Within r²SCAN, Ti3Ge3Sb2S (P21/m) is found to have a formation energy of -0.59 eV/atom. Within GGA-PBE, the (331) surface of LiPd2Pb (Fm-3m) is found to have a surface energy of 0.72 J/m2.